Computed values

bare monoclinic HfO2(001), F atom (bonded to Hf of the surface) of reacted MoF6 (split into F4Mo (on Hf and O) and 2 × F (on Hf)), coverage 0.95 per nm² by HSE06 ΔSCF on r2SCAN+rVV10 geometries (remark: its lab check passed, but had no case like this; the surface is metastable, as it has a lower form; other products may be lower) -> F 1s core ionization energy (relative to the vacuum level of the surface with no adsorbate, calibrated using one experimental peak) 689.68 eV